Calculated properties

DFT (PBEsol) run on YGaAl₂N₄ (P4̄2m) finished: calculated widest gap in the density of states around EF = 1.792 eV, calculated energy of the lowest unoccupied state relative to the highest occupied state = 1.792 eV
DFT (PBE) run on YSc₂Ga₂N₅ (R3̄m), Cd_{Ga}, 1 in 6 finished: calculated widest gap in the density of states around EF = 1.133 eV, calculated energy of the lowest unoccupied state relative to the highest occupied state = 0.000 eV